orthorhombic perovskite YScO3 (110) on top of hexagonal MoN (11-20) was studied in r2SCAN+rVV10 (remark: this method missed its lab check), where its bulk-crystal DC dielectric constant of the film material in the thickness direction equals 24.8 and its bulk electronic dielectric constant of the film material normal to the interface equals 4.36.
Within r2SCAN+rVV10, R-3c Al2O3(0001) on Fm-3m Ir(111) (remark: this method missed its lab check) is found to have a bulk-crystal DC dielectric constant of the film material in the thickness direction of 11.2 and a bulk electronic dielectric constant of the film material normal to the interface of 3.08.
Within r2SCAN+rVV10, orthorhombic CaZrO3 (010) on top of cubic VN (100) (remark: this method missed its lab check) is found to have a bulk-crystal DC dielectric constant of the film material in the thickness direction of 49.4 and a bulk electronic dielectric constant of the film material normal to the interface of 4.23.
P3121 GeO2(10-10) on monolayer MoSe2 was studied in r2SCAN+rVV10 (remark: this method missed its lab check), where its bulk-crystal DC dielectric constant of the film material in the thickness direction equals 6.02 and its bulk electronic dielectric constant of the film material normal to the interface equals 2.99.
Within r2SCAN+rVV10, trigonal SiO2 (10-10) on top of tetragonal TiAl (101) (remark: this method missed its lab check) is found to have a bulk-crystal DC dielectric constant of the film material in the thickness direction of 4.51 and a bulk electronic dielectric constant of the film material normal to the interface of 2.43.
orthorhombic LaScO3 (111) on top of tetragonal Mo2N (101), which rearranged was studied in r2SCAN+rVV10 (remark: this method missed its lab check), where its bulk-crystal DC dielectric constant of the film material in the thickness direction equals 29.1 and its bulk electronic dielectric constant of the film material normal to the interface equals 4.67.
Within r2SCAN+rVV10, tetragonal LaOF (001) on top of hexagonal WC (10-10) (remark: this method missed its lab check) is found to have a bulk-crystal DC dielectric constant of the film material in the thickness direction of 10.7 and a bulk electronic dielectric constant of the film material normal to the interface of 3.15.
Within r2SCAN+rVV10, trigonal GeO2 (10-10) on top of hexagonal Ru (10-11) (remark: this method missed its lab check) is found to have a bulk-crystal DC dielectric constant of the film material in the thickness direction of 6.02 and a bulk electronic dielectric constant of the film material normal to the interface of 2.99.
Within r2SCAN+rVV10, trigonal Si3N4 (10-10) on top of face-centered cubic Rh (110) (remark: this method missed its lab check) is found to have a bulk-crystal DC dielectric constant of the film material in the thickness direction of 7.84 and a bulk electronic dielectric constant of the film material normal to the interface of 4.07.
Within r2SCAN+rVV10, Cmc21 Si2N2O(010) on Fm-3m Au(111) (remark: this method missed its lab check) is found to have a bulk-crystal DC dielectric constant of the film material in the thickness direction of 6.12 and a bulk electronic dielectric constant of the film material normal to the interface of 3.27.
I-42m Zr3GeO8(001) on Fm-3m TaN(100) was studied in r2SCAN+rVV10 (remark: this method missed its lab check), where its bulk-crystal DC dielectric constant of the film material in the thickness direction equals 15.7 and its bulk electronic dielectric constant of the film material normal to the interface equals 4.56.
tetragonal LaOF (001) on top of cubic TaN (100) was studied in r2SCAN+rVV10 (remark: this method missed its lab check), where its bulk-crystal DC dielectric constant of the film material in the thickness direction equals 10.7 and its bulk electronic dielectric constant of the film material normal to the interface equals 3.15.
Within r2SCAN+rVV10, orthorhombic LaScO3 (001) on top of fcc Ni (110) (remark: this method missed its lab check) is found to have a bulk-crystal DC dielectric constant of the film material in the thickness direction of 29.9 and a bulk electronic dielectric constant of the film material normal to the interface of 4.74.
Within r2SCAN+rVV10, R-3c Ga2O3(01-12) on Im-3m Nb(100) (remark: this method missed its lab check) is found to have a bulk-crystal DC dielectric constant of the film material in the thickness direction of 13.9 and a bulk electronic dielectric constant of the film material normal to the interface of 4.04.
Within r2SCAN+rVV10, rhombohedral AlF3 (10-14) on top of face-centered cubic Pt (110) (remark: this method missed its lab check) is found to have a bulk-crystal DC dielectric constant of the film material in the thickness direction of 4.94 and a bulk electronic dielectric constant of the film material normal to the interface of 1.98.
cubic SrF2 (110) on top of body-centered cubic Ta (110) was studied in r2SCAN+rVV10 (remark: this method missed its lab check), where its bulk-crystal DC dielectric constant of the film material in the thickness direction equals 6.49 and its bulk electronic dielectric constant of the film material normal to the interface equals 2.18.